Computed values

- NaU3O5S3 (P-62m): r²SCAN calculated bandgap 0.69 eV
- Zn2(O2)F4 (Cm): r²SCAN+rVV10 electron effective mass m* 6.60 m_0
- Ni3RhTe8 (C2/m): r²SCAN+rVV10 number of 5p electrons per tellurium atom in filled states 4.2, occupied Te 5p band centre relative to EF -3.57 eV
- C12H12N4O4Zn (P-1): r²SCAN+rVV10 C11 17.9 GPa, C12 11.9 GPa, C13 11.6 GPa, C22 26.2 GPa, C23 11.9 GPa, C33 15.5 GPa
- Rb4BaSi3O9 (Ama2): r²SCAN formation energy per atom -2.73 eV per atom
- UPuFeRu (F-43m): r²SCAN number of 6d electrons per uranium atom in filled states 3.0, occupied U 6d band centre relative to EF -2.61 eV, number of 5f electrons per uranium atom in filled states 2.9, occupied U 5f band centre relative to EF -1.33 eV, number of 6d electrons per plutonium atom in filled states 2.8, occupied Pu 6d band centre relative to EF -2.51 eV
- TaVW3 (Cmcm): r²SCAN D(EF) with spin-orbit interaction 0.50 per eV per atom, atomisation energy per atom including spin-orbit effects 7.05 eV per atom
- Cu3Al (Immm): r²SCAN G-modulus 42.5 GPa, E-modulus 117 GPa, Poisson's coefficient ν 0.37, volumetric mass density 7.50 g/cm3, bulk modulus (K) 151 GPa, universal anisotropy index (5G_V/GR + KV/KR − 6) 11 [expt.: Cu3Al (bcc, Im-3m): Young's modulus = 81.4 GPa (polycrystal, 873 K)]
- EuZrF7 (P2_1): r²SCAN average Bader charge of Eu 2.38 e, average Bader charge of Zr 2.91 e, average Bader charge of F -0.76 e
- Na3Ce2Cl8 (C2/m): r²SCAN+U magnetic moment 0.23 μ_B/atom
- La3Pt8Au (R3m): r²SCAN (remark: metallic, and in good metals electrons carry most of the heat) bulk/shear modulus ratio 2.68, longitudinal sound velocity 3.84 km/s, transverse elastic wave velocity vt 1.92 km/s, average elastic wave velocity vm 2.15 km/s, Debye characteristic temperature 238 K, minimum lattice thermal conductivity κ_min 0.59 W/m·K
- Ba2Rh2In3 (C2/m): r²SCAN electric field gradient Vzz at Ba -12.4 ×10²¹ V/m², Ba quadrupolar asymmetry parameter ηQ 0.31, size of the Ba NMR quadrupolar coupling CQ 70.9 MHz, position of the highest-frequency peak in the barium NQR spectrum 36.0 MHz, electric field gradient Vzz at Rh 8.67 ×10²¹ V/m², Rh quadrupolar asymmetry parameter ηQ 0.88
- ScTiCoRu (P4mm): r²SCAN (ρλ)_max (worst transport axis) 32.3 ×10⁻¹⁶ Ω m²
- NaBeCrSe3 (Cmcm): r²SCAN shifted to the HSE06 gap index of refraction along a at a wavelength of 589 nm 3.25, n (E ∥ b, λ = 589 nm) 2.84, refractive index nc at 589 nm 2.95
- Mo6Cr7 (R-3m): r²SCAN PDOS(EF) of molybdenum 4d orbitals per eV per atom of Mo 0.97, PDOS(EF) of chromium 3d orbitals per eV per atom of Cr 1.03
- SrMg2PtGa (I4mm): r²SCAN plasma energy 5.41 eV, vF,rms 7.23 ×10⁵ m/s, product of resistivity and mean free path 12.7 ×10⁻¹⁶ Ω m², ωp,min 5.22 eV, plasma frequency along the direction where it is highest 5.76 eV, resistivity–mean free path product along the best axis 12.7 ×10⁻¹⁶ Ω m²